Simulation summary

Formula; Theory; Length of the breaking Al-H bond in the transition state [angstrom]; Magnitude of the imaginary vibrational wavenumber at the saddle point, slab kept rigid [cm-1]; q_Bader(ads) at the TS [e]; ZPE correction to E_a,fwd [eV]
cleavage of hydrogen from surface-bound AlH(CH3)2, with Al(CH3)2 and H both staying adsorbed, on θ-CuAl2(001) terminated by aluminum; rev-vdW-DF2; 2.59; 84; -0.61; -0.06